| crystal | case | functional | remark | total electron-impact ionization cross section at 100 eV [Å²] | total electron-impact ionization cross section at 200 eV [Å²] | total electron-impact ionization cross section at 500 eV [Å²] | total electron-impact ionization cross section at 1000 eV [Å²] |
|---|---|---|---|---|---|---|---|
| gaseous TaCl4(O2CH) | name: tetrachloro(formato)tantalum | binary-encounter-Bethe (BEB) theory on Hartree-Fock orbitals with an ωB97M-V threshold | not checked against measurements; Hartree-Fock's electronic state may differ from DFT's | 18.6 | 15.1 | 9.01 | 5.50 |